Calculated properties

Q: What does DFT-r2SCAN give for O vacancy in the vicinity of the a-Al2O3/a-HfO2 interface (interface 1, depth 3.0 Å into a-Al2O3, 3 aluminum neighbors) (remark: one site in one model; a metastable level in HSE06; the glass itself may hold the carrier; not converged with the cell's size; a lower structure may be missing; the same calculation in HSE06 missed its lab check)?
A: The thermodynamic transition level ε(+2/+1) relative to the valence band maximum of amorphous HfO2 is 3.83 eV.

Task: estimate the HISS result for oxygen vacancy with incorporated nitrogen near the interface between amorphous HfO2 and the amorphous SiO2 beneath it (2.0 angstroms inside the HfO2 (amorphous) from interface 1) (remark: one site in one model; includes a wider rearrangement of the stack; the same calculation in HSE06 missed its lab check).
Answer: thermodynamic transition level ε(+3/-1) relative to the valence band maximum of amorphous HfO2 2.03 eV